Calculated properties

Formula & Symmetry & Method & Result \\
\hline
TaAgAl2 & P4/mmm & DFT (r2SCAN) & zz component of the Ta electric-field-gradient tensor in its principal axis system 18.8 ×10²¹ V/m²; η_Q(Ta) 0.00; Ta quadrupolar coupling magnitude 1444 MHz; highest pure quadrupole resonance frequency of tantalum 309 MHz; zz component of the Ag electric-field-gradient tensor in its principal axis system 2.13 ×10²¹ V/m²; η_Q(Ag) 0.00 \\
KLaZrO4 & P-421m & DFT (r2SCAN) & energy separation ΔE to the next valence band 0.00 eV \\
ZrVAg & P4/nmm & DFT (r2SCAN) & zirconium 4d density of states at the Fermi energy per eV per zirconium atom 0.93; vanadium 3d density of states at the Fermi energy per eV per vanadium atom 1.17; silver 4d density of states at the Fermi energy per eV per silver atom 0.035 \\
CaLa3 & R-3m & DFT (r2SCAN) & formation energy per atom 0.0 eV atom⁻¹ \\